First-principles data

| Crystal | System | Functional | Remark | Nuclear quadrupole coupling constant C_Q of ⁷¹Ga [MHz] |
|---|---|---|---|---|
| InGaZnO₄ quenched into the amorphous state at 270 K ps⁻¹ | Ga atom (bonded to 4 O; 3.81 Å from the defect) at interstitial H (charge +1; as a hydroxyl; nearest metals Zn at 2.3 Å, Zn at 2.4 Å, Ga at 2.5 Å, Ga at 2.8 Å and In at 3.2 Å) | LAK on r2SCAN geometries | such values missed their lab check; a learned potential made the glass | -8.9 |